Calculated properties

one Hf atom on free-standing monolayer 1H-MoSe2 with a vacancy of one Mo and all its six Se neighbours (where it lands) was studied in r2SCAN+rVV10, where its Bader charge on the Hf atom equals 1.65 e, its Hirshfeld spin population of Hf, N↑ − N↓ equals 0.02 μ_B, its total magnetic moment equals 2 μ_B, its minimum Hf–Se distance equals 2.68 Å and its minimum Hf–Mo distance equals 3.06 Å.

the reactant complex of the gas-phase protolysis Ru(Me-amd)2(CO)2 + H2O2 → Ru(Me-amd)(OOH)(CO)2 + HMe-amd (singlet; HMe-amd: N,N'-dimethylacetamidine, Me-amd: N,N'-dimethylacetamidinate) was studied in PBE0-D3(BJ)//ωB97X-D3(BJ) (remark: not checked against measurements), where its H − H(separated reactants) at 298 K equals -34.8 kJ mol⁻¹.

Within r2SCAN on HSE06 geometries, oxygen-site fluorine next to oxygen-site fluorine in cubic yttrium sesquioxide in Ia-3, cubic (charge -1, spin 1/2, about C1 symmetry, nucleus: Y with 6 O at 2.25 to 2.37 Å, 3.67 Å from the atom with the most spin) is found to have a local spin population from Voronoi analysis of 0.124 electrons.

An O atom (bonded to 3 In; 2.65 Å from the defect) at an O vacancy with one H 2.5 Å away (charge -1; as H on metal; the missing O was bonded to 3 In; the metals nearest to the vacant site are In at 1.7 Å, In at 2.0 Å, In at 2.5 Å, In at 3.3 Å and In at 4.0 Å) in non-crystalline In2O3 was studied in r2SCAN (remark: such values missed their lab check; a learned potential made the glass; it may ionize in a larger cell; metals trap two of the electrons, and in HSE06 such forms are almost never as stable as charge +1), where its C_Q(¹⁷O) equals 5.28 MHz and its electric field gradient asymmetry parameter equals 0.84.

A substitutional sulfur impurity in cubic diamond (carbon) (charge +1, spin 1/2, about C3v symmetry, nucleus: C with 4 C at 1.54 to 1.56 Å, 2.94 Å from the atom with the most spin, mean of 3 alike) was studied in HSE06, where its A(¹³C) principal value (smallest in magnitude) equals 26.6 MHz, its intermediate-magnitude principal value of the ¹³C hyperfine tensor equals 26.9 MHz, its largest-magnitude principal value of the ¹³C hyperfine tensor equals 29.4 MHz and its core spin-polarisation contribution to the ¹³C Fermi contact term equals 0.24 MHz.

Within ωB97X-D3(BJ), the TaBr4I + HI → TaBr3I2 + HBr TS (protolysis, gas phase) (singlet reaction channel) is found to have a r(H–Br) for the bond being formed of 1.73 Å and a Mayer bond order of the incipient H···Br bond of 0.39.

One H2 molecule in amorphous As2Se3 (at one cell's bottleneck, centred 2.2 Å from the nearest atom of the undisturbed glass, closest contact H to Se 2.59 Å, at the transition state) was studied in r2SCAN+rVV10 (remark: a learned potential made the glass; a lower path may be missing), where its highest harmonic vibrational wavenumber of the guest in the rigid glass equals 4270 cm⁻¹, its harmonic wavenumber ν̃ of the 2nd highest guest mode in a rigid glass matrix equals 570 cm⁻¹, its 3rd highest harmonic frequency from the guest-only partial Hessian equals 440 cm⁻¹, its harmonic wavenumber ν̃ of the 4th highest guest mode in a rigid glass matrix equals 330 cm⁻¹ and its harmonic wavenumber ν̃ of the 5th highest guest mode in a rigid glass matrix equals 200 cm⁻¹.

A nitrogen vacancy next to an interstitial hydrogen atom in beta-trisilicon tetranitride in P63/m, hexagonal (nitrogen site having 3 silicon neighbours, mean distance 1.73 Å, excess of spin-up over spin-down worth 1 μB at charge +1 and 0 μB at charge 0, charge +1 relaxed to a metastable form) was studied in HSE06 + one-dimensional multiphonon theory (remark: one charge is never the lowest (negative U); from an extrapolated curve; such values missed their lab check badly, and real capture can be far faster), where its hole capture cross-section σ_p at room temperature via direct multiphonon emission, defect charge q = 0 before capture equals 5.7e-17 cm², its hole capture cross-section σ_p at 150 K via direct multiphonon emission, defect charge q = 0 before capture equals 4.5e-17 cm², its hole capture cross-section σ_p at 450 K via direct multiphonon emission, defect charge q = 0 before capture equals 7.1e-17 cm², its nonradiative hole capture coefficient at room temperature, direct multiphonon emission, for a centre initially in charge state 0 equals 6.6e-10 cm³/s and its activation energy of the hole capture cross section near 300 K for charge state 0 equals 0.01 eV.

AlSb (F-43m) with 6.25% of the Al atoms replaced by Zn (1.1×10²¹ cm⁻³) (neutral dopants in a periodic supercell, lattice constants fixed at the undoped r2SCAN+rVV10 values, without SOC) was studied in HSE06 on r2SCAN geometries (remark: not checked against measurements), where its number of valence-band holes per acceptor equals 1 and its calculated band gap of the pristine host equals 1.738 eV.

Within optB88-vdW on rev-vdW-DF2 geometries, an ordered monolayer of the amine C12H27N (R-NH2 → RNH2*, R = dodecyl) on bare La2O3(0001) in its hexagonal polymorph (remark: this kind of calculation missed its lab check) is found to have a surface coverage that minimizes the energy per molecule (out of 2.99, 3.74 and 4.99) of 3.74 molecules/nm².

a wurtzite-phase Al0.67Sc0.33N(0001) layer between two molybdenum (110) contacts held at the same potential (8 cation planes thick, ordered alloy with zigzag chains of the rarer cation, bcc Mo strained to fit the film, single domain, with Y in place of all the outermost cations at its top interface, polarized toward the top interface, planes counted from the interface that the polarization points away from) was studied in r2SCAN+rVV10 (remark: not checked against measurements; an interface reacted), where its mean QTAIM charge of the cations in cation plane 7 equals 2.15 e and its mean QTAIM charge of the cations in cation plane 8 equals 1.58 e.

Silicon-site magnesium next to antisite silicon on the carbon sublattice in 4H-carborundum in P63mc, hexagonal (on the quasi-cubic site of C and the quasi-cubic site of Si, net spin 1 μB at charge -1 and 0 μB at charge -2) was studied in r2SCAN (remark: the pair isn't bound at some charges), where its ΔQ (-1/-2) equals 0.76 amu^½ Å and its largest shift in atomic position between the relaxed -1 and -2 charge states equals 0.06 Å.

Within RPBE//rev-vdW-DF2, Ni(iPr-dad)2 adsorbed on Al/Ni-terminated NiAl(110) precovered with 1.8 CH3CH(CH2)CH3 per nm² (1.64 nm² cell, iPr-dad: 1,4-diisopropyl-1,4-diazabutadiene) (remark: the same calculation in rev-vdW-DF2 missed its lab check on clean surfaces) is found to have an adsorption energy, with more negative values meaning stronger binding of 1.04 eV and an adsorption energy relative to that on the clean surface (positive = destabilized) of 0.60 eV.

Yb in place of Ga at the 180° domain wall on (21-30) in wurtzite GaN (an IDB* with a kink every 2½ cells, whose step moves those kinks, charge 0, one defect per 87 Å² of wall) was studied in LDA on r2SCAN+rVV10 geometries (remark: not checked against measurements), where its trapping energy of the defect at the domain wall, positive if attractive equals 0.131 eV and its energy difference between the two domains (absolute value) equals 0.000 eV.

Within rev-vdW-DF2, IrCl(CO)3 adsorbed on Al/Ir-terminated IrAl(110) precovered with 5.9 CH3 per nm² (1.02 nm² cell) is found to have a q_Bader(ads) of -1.02 e, an adsorption-induced work function change of 0.63 eV and a largest harmonic frequency of the adsorbed species of 2026 cm⁻¹.

a shorted capacitor of polar (Pca21) Hf0.5Zr0.5O2 (001) on Ti-ended TiN(111) and under Ta-ended TaN(111) (8 cation planes thick, ordered alloy, rock-salt TiN and rock-salt TaN strained to fit the film, abrupt single-domain model, polarization counted from cubic fluorite, polarized away from the top interface) was studied in RPBE on r2SCAN+rVV10 geometries (remark: the same calculation in HSE06 missed its lab check; an electrode reconstructed; the film became distorted at an interface), where its electron SBH at the interface on the tail side of the polarization vector equals 0.87 eV, its conduction-band offset from the electrode Fermi level (P toward the interface) equals 0.29 eV, its p-type SBH (polarization away from the interface) equals 3.25 eV and its p-type SBH (polarization into the interface) equals 3.83 eV.

[AsO(C2H4NO2)2(OH)2]⁻ dissolved in water (trigonal bipyramidal, singlet, ligand bound by 2 amine N; ligand, in any protonation state: glycinate) was studied in ωB97M-V/SMD//B3LYP-D4 with 12 explicit outer waters, where its total IAO charge on the outer water molecules equals -0.39 e.

Y lattice sites left vacant at random in YAl in Cmcm, orthorhombic (12% of Y sites, equivalent to 6.2 per 100 total lattice sites) was studied in LDA on PBEsol geometries (remark: even the perfect host changes shape in PBEsol, so it may not keep this structure; the lattice partly rebuilt itself on relaxing; a cell changed shape, which a film might not allow), where its Fermi-level DOS per atom equals 0.91 states/(eV atom).

Within DLPNO-CCSD(T)/CBS//B3LYP-D4 plus ωB97M-V/SMD solvation, wet-chemical oxidation of the Si-H bond in SiH(OH)2-H with aqueous PAA (peracetic acid) (3 additional explicit water molecules, 1 M etchant, stepwise oxidation, alternative to the lowest pathway found) (remark: this method missed its lab check) is found to have a ΔG‡ at 25 °C (maximum rise in G from the reactants or any prior minimum) of 95.8 kJ mol⁻¹.

the gas-phase dissociative electron attachment e⁻ + TeCl(NHtBu) → TeCl⁻ + NHtBu was studied in r2SCAN-D4//ωB97X-D3(BJ) (remark: not checked against measurements), where its E_th (thermochemical, 0 K) equals -0.14 eV.

a bilayer of MoSiGeN4 (N-Ge-N-Mo-N-Si-N from the bottom) on WSi2N4 in AbBcBbA BcCaCcB stacking (sites labeled bottom to top, uppercase for anions and lowercase for cations, strained to the same lattice parameter) was studied in r2SCAN+rVV10 (remark: not checked against measurements), where its valence band edge E_v at the zone centre relative to the vacuum above the top surface equals -4.428 eV, its layer-resolved VBM weight (layer 1, numbered bottom to top) equals 99 %, its layer-resolved VBM weight (layer 2, numbered bottom to top) equals 1 %, its CBM at K vs. vacuum (top surface) equals -3.688 eV, its fraction of the CBM probability density in layer 1 from the bottom equals 0.00 % and its fraction of the CBM probability density in layer 2 from the bottom equals 100 %.

Mo(N(CH3)2)4 adsorbed on Si-terminated tetragonal MoSi2(112) was studied in RPBE//rev-vdW-DF2 (remark: the same calculation in rev-vdW-DF2 missed its lab check; some starts fell apart, so it may be short-lived), where its adsorption energy, with more negative values meaning stronger binding equals -0.29 eV.

Silver diffusing by the vacancy mechanism in niobium(III) nitride in P-6m2, hexagonal (occupying the N lattice site, associated with a missing N atom) was studied in RPBE on r2SCAN geometries (remark: not checked against measurements; an upper bound; activation energies built on it missed their lab check), where its activation energy for migration within the (001) plane equals 2.79 eV, its upper bound on the barrier to 3D long-range migration, E_m equals 3.92 eV and its peak energy of the highest impurity–vacancy exchange step, measured from the most strongly bound impurity–vacancy pair equals 1.08 eV.

Within LDA, polar orthorhombic (Pca21) Hf0.5Zr0.5O2 with Ca on 6.25% of the cation sites and compensating vacancies on 3.12% of the O sites ((001) film, equibiaxial strain 0%, one SQS realization (Hf15Zr15Ca2O62), lowest unconstrained path found for polarization switching in 32 f.u.) (remark: not checked against measurements; the path passes a structure below both polar states) is found to have an energy barrier to polarisation reversal, ΔE_b of 30.8 meV per formula unit.

Within PBEsol, the band of the Si-H stretch of SiH bonded to three Ir (one mode per cell) at the reacting site after the step SiH3* → SiH2* + H* (earlier: SiH4 dissociates at its bond to H) on clean (111) surface of iridium (computational cell 1.0 nm² in area) (remark: such values missed their lab check in r2SCAN+rVV10; one H had left the Si atom beforehand, which the equation doesn't show; the product may have lower forms) is found to have a harmonic wavenumber of 2151 cm⁻¹.

the gas-phase proton-transfer reaction B(CH3)3 + HBr → BBr(CH3)2 + CH4 was studied in r2SCAN-D4//ωB97X-D3(BJ), where its heat of reaction ΔH at 298 K equals -91.5 kJ mol⁻¹.

Within HSE06, silicon-site magnesium next to silicon-site tin in alpha-quartz silicon(IV) oxide in P3221, trigonal (charge -1, spin 1/2, about C1 symmetry, nucleus: Sn with 4 O at 1.90 to 1.93 Å, part of the defect, 1.93 Å from the atom with the most spin) (remark: HSE06, which gave the structure, may spread the hole too far) is found to have a local spin population from Voronoi analysis of -0.007 electrons, a N_s↑ − N_s↓ in the atom's PAW sphere of -0.010 electrons, an atomic p spin population ρ_p (PAW sphere) of -0.009 electrons, a d-projected spin magnetization within the atom's PAW sphere of 0.010 electrons and a f component of the site's PAW-sphere spin magnetisation of 0.004 electrons.

Within rev-vdW-DF2, the reaction Cu(cyclo[CCHCHCHCH])* → Cu* + cyclo[CCHCHCHCH]* on Al/Cu-terminated η2-CuAl(001) (axes b < c < a) (remark: this method missed its lab check) is found to have an E_TS − E_IS, with the adsorbed reactant as initial state of 0.50 eV.

HfO2 (Pca2₁) doped with Ti at 12.5% of the cation sublattice (on a (001) polar-phase template at 0% epitaxial strain, in its own energetically favored orientation, one Hf28Ti4O64 quasirandom configuration) was studied in LDA (remark: not checked against measurements), where its calculated bandgap energy (counting any defect levels) equals 2.95 eV.

W on Ti's site in tetragonal SrTiO3 in I4/mcm (charge +1, spin 1/2, about C1 symmetry, nucleus: Ti with 6 O at 1.89 to 2.00 Å, 3.92 Å from the atom with the most spin) was studied in HSE06 (remark: hardly checked against measurements for such a metal; much of the isotropic part may be the PAW potential's error; some of the distortion may be the host's own; the orbital term is left out, and may be large), where its isotropic HFCC of titanium-47 equals 3.98 MHz.

Within r2SCAN, S diffusion along the Σ17 (410)[001] symmetric tilt grain boundary in fcc Cu (remark: this method missed its lab check) is found to have a migration energy of the S–vacancy pair on Cu sites along [001] of 0.85 eV, a migration energy of the S–vacancy pair on Cu sites along [1-40] of 1.37 eV and a migration energy of the S interstitial or interstitialcy along [001] of 0.41 eV.

Within harmonic transition-state theory on optB88-vdW//rev-vdW-DF2, the reaction Rh(EtCp)(chd)* → Rh(cyclo[C(CHCH3)CHCHCHCH])(chd)* + H* on Rh(111) precovered with 7.6 CO per nm² (1.57 nm² cell, chd: 1,3-cyclohexadiene) (remark: the same calculation in rev-vdW-DF2 missed its lab check on clean surfaces' barriers; any barrier to entering the layer is left out; may be too fast, as any rise to the separated fragments isn't counted) is found to have a log₁₀ of the reaction probability per gas-surface collision at 300 °C, without blocking by the layer of 0.0.